Computed values

CH₈N₄O₄S [P-1, #2], at p = 1 GPa | rVV10 (remark: doubtful) | electron effective mass 5.11 mₑ
C3Cl6 [P-1] | HSE06+D3(BJ) (remark: doubtful) | electron effective mass 2.21 mₑ